With HSE06 ΔSCF on r2SCAN+rVV10 geometries, we obtain for a surface Zr atom (bonded to 6 O and H; 1.4 Å below the adsorbate-free surface's top heavy atom; one of 3 alike) beside intact adsorbed Si2H6 on clean monoclinic ZrO<sub>2</sub>(-111) slab (coverage 0.75 per nm²) (remark: its lab check passed, but had no case like this; its calibration, in a metal, may not carry over; at best metastable, as a reacted form is lower; less sure, as electrons probably drifted into a level that the hole pulls down; less sure for a transition metal in a compound) a Zr 3d5/2 core ionization energy (relative to the vacuum level of the surface with no adsorbate, calibrated using one experimental peak) of 186.69 eV.